First-principles data

Task: estimate the PBEsol result for Al₂GaScO₆ [R3m, #160].
Answer: K0 207 GPa

Q: What does PBEsol give for MoHfSi [P6̄2m, #189]?
A: The volume is 16 A^3/atom.

Q: What does r2SCAN give for K3AgO2 [Ibam]?
A: The frequency of the lowest Γ-point optical mode (negative values denote imaginary frequencies) is 62.68 1/cm.

Task: estimate the PBEsol+U result for La2Ag2Al [Immm].
Answer: calculated band gap 0.0 eV